Simulation summary

compound & system & method & distance from the Au atom to its nearest neighbour, Te (charge -1) [Å] & displacement of the Au atom from the lattice site (charge -1) [Å] \\
\hline
rhombohedral germanium telluride & Au$_\text{Ge}$ defect & DD-RSH-CAM & 2.79 & 0.30 \\